Computed values

RPBE on r2SCAN+rVV10 geometries predicts that one V atom on free-standing graphene with a Stone-Wales defect (remark: not checked against measurements; assumes that the spin changes freely) has a barrier to pass through the sheet from where it lands of 2.70 eV. HSE06+rVV10 on r2SCAN+rVV10 geometries gives isolated Cd atom on suspended pristine graphene (remark: not checked against measurements) a barrier to pass through the sheet from where it lands of 13.50 eV. rev-vdW-DF2 on r2SCAN+rVV10 geometries gives single Au atom on suspended graphene with a hexavacancy (one C6 ring missing) whose 6 rim atoms are each saturated with one H (remark: not checked against measurements) a barrier to pass through the sheet from where it lands of 1.54 eV. HSE06+rVV10 on r2SCAN+rVV10 geometries gives one Cr atom on free-standing monolayer 1H-WS2 with O in place of one S of the upper face (remark: not checked against measurements; the path crosses beside the opening; assumes that the spin changes freely) a barrier to pass through the sheet from where it lands (from above) of 4.22 eV and a barrier to pass through the sheet from where it lands (from below) of 4.14 eV. RPBE on r2SCAN+rVV10 geometries gives lone zinc adatom on suspended monolayer graphene with a subnanometre pore of one missing C6 ring, its 6 rim atoms replaced by oxygen (remark: not checked against measurements) a barrier to pass through the sheet from where it lands of 0.84 eV. RPBE on r2SCAN+rVV10 geometries predicts that one In atom on free-standing monolayer 1T-HfSe2 with one Se vacancy in the upper face (remark: not checked against measurements; assumes that the spin changes freely) has a barrier to pass through the sheet from where it lands (from above) of 2.98 eV and a barrier to pass through the sheet from where it lands (from below) of 2.89 eV. r2SCAN+rVV10 on rev-vdW-DF2 geometries predicts that Sr (single atom) / free-standing pristine 1L 1H-NbS2 (remark: not checked against measurements; noisy, as this method makes the sheet falsely magnetic) has a barrier to pass through the sheet from where it lands of 6.53 eV. rev-vdW-DF2 on r2SCAN+rVV10 geometries predicts that Al adatom on free-standing 1H-MoS2 monolayer with a θ = 21.8° 5-7 tilt GB featuring Mo-Mo bonds (remark: not checked against measurements; the top is a crossing of two electronic states; a trap on the path costs more to leave; assumes that the spin changes freely; leaving the opening costs more; this method shows no barrier at that structure) has a barrier to pass through the sheet from where it lands of -0.06 eV. rev-vdW-DF2 on r2SCAN+rVV10 geometries predicts that one Sn atom on a free-standing 1H-WS2 monolayer with a top-bottom S vacancy pair at the closest possible separation (remark: not checked against measurements) has a barrier to pass through the sheet from where it lands of 4.60 eV. rev-vdW-DF2 on r2SCAN+rVV10 geometries predicts that one Sr atom on free-standing graphene with a divacancy whose 4 rim atoms are replaced by O (remark: not checked against measurements; the highest hop lies on one face, not in the crossing) has a barrier to pass through the sheet from where it lands of 1.49 eV. RPBE on r2SCAN+rVV10 geometries predicts that isolated Ti atom on free-standing monolayer 1H-MoS2 stretched biaxially by 6%, with two closest-spaced S vacancies on opposite faces (remark: not checked against measurements; the saddle is unconfirmed; assumes that the spin changes freely; leaving the opening costs more) has a barrier to pass through the sheet from where it lands of 1.20 eV. r2SCAN+rVV10 predicts that single Ni atom on freestanding GaSe monolayer with one Se vacancy in the top Se layer (remark: not checked against measurements; a trap on the path costs more to leave; from below, a trap on the path costs more to leave) has a barrier to pass through the sheet from where it lands (from above) of 1.45 eV and a barrier to pass through the sheet from where it lands (from below) of 0.24 eV. r2SCAN+rVV10 gives one Ir atom on free-standing monolayer 1T-SnS2 with two S vacancies, one in each face and as close as they can be (remark: not checked against measurements) a barrier to pass through the sheet from where it lands of 2.30 eV. r2SCAN+rVV10 predicts that one K atom on a suspended graphene membrane with two adjacent carbon atoms missing (remark: not checked against measurements) has a barrier to pass through the sheet from where it lands of 6.88 eV. r2SCAN+rVV10 gives single Pt atom on free-standing ML 1T-SnS2 with a top-bottom S vacancy pair at the shortest possible separation (remark: not checked against measurements) a barrier to pass through the sheet from where it lands of 1.88 eV. HSE06+rVV10 on r2SCAN+rVV10 geometries gives one Sc atom on a perfect, vacancy-free 1T-PtS2 ML sheet (freestanding) (remark: not checked against measurements; a trap on the path costs more to leave) a barrier to pass through the sheet from where it lands of 0.90 eV. r2SCAN+rVV10 predicts that a single Rh adatom on suspended graphene containing a divacancy with its 4 edge atoms alternately replaced by N and O (remark: not checked against measurements; a trap on the path costs more to leave; leaving the opening costs more) has a barrier to pass through the sheet from where it lands of 0.01 eV. r2SCAN+rVV10 predicts that an isolated Pd atom on suspended defect-free single-layer 2H-WSe2, strained 6% biaxially in tension (remark: not checked against measurements; assumes that the spin changes freely) has a barrier to pass through the sheet from where it lands of 1.46 eV. HSE06+rVV10 on r2SCAN+rVV10 geometries predicts that single In atom on freestanding 1T-PtS2 monolayer with one S vacancy in the top S layer (remark: not checked against measurements) has a barrier to pass through the sheet from where it lands (from above) of 2.27 eV and a barrier to pass through the sheet from where it lands (from below) of 1.90 eV. RPBE on r2SCAN+rVV10 geometries predicts that single Ir atom on free-standing monolayer 1H-MoSe2 with a V_MoSe3 vacancy complex (one Mo and three neighbouring Se, cut from the upper face) (remark: not checked against measurements; the top is a crossing of two electronic states; leaving the opening costs more) has a barrier to pass through the sheet from where it lands (from above) of 0.12 eV and a barrier to pass through the sheet from where it lands (from below) of 0.05 eV. HSE06+rVV10 on r2SCAN+rVV10 geometries gives single Y atom on freestanding 1H-phase WS2 monolayer with both S atoms removed from each of two neighbouring columns (remark: not checked against measurements; a trap on the path costs more to leave) a barrier to pass through the sheet from where it lands of 3.54 eV. r2SCAN+rVV10 gives one Au atom on free-standing monolayer h-BN with a six-atom hole (one ring) (remark: not checked against measurements; the atom falls into the opening, which then holds it; leaving the opening costs more) a barrier to pass through the sheet from where it lands of 0.00 eV. RPBE on rev-vdW-DF2 geometries gives one Ru atom on a free-standing 1H-TaS2 monolayer with a top-bottom S vacancy pair at the closest possible separation (remark: not checked against measurements) a barrier to pass through the sheet from where it lands of 2.29 eV. HSE06+rVV10 on r2SCAN+rVV10 geometries gives one Rh atom on free-standing 1H-MoS2 single layer with one column of S (upper and lower) substituted by O (remark: not checked against measurements) a barrier to pass through the sheet from where it lands of 3.19 eV.